Simulation summary

RuO<sub>4</sub> at bare θ-TaN(0001) with Ta termination, not dissociated, surface concentration 1.12E14 cm-2 / rev-vdW-DF2 (remark: partly dissociated, with a bond stretched by over 18%; the surface is metastable, as it has a lower form; at best metastable, as a reacted form is lower in r2SCAN+rVV10) / d<sub>min</sub>(O_ads-Ta_surf): 2.13 Å
O adatom on a bare Ta(110) slab, adsorbate density 0.81 nm^-2 / r2SCAN+rVV10 / d<sub>min</sub>(O_ads-Ta_surf): 2.03 Å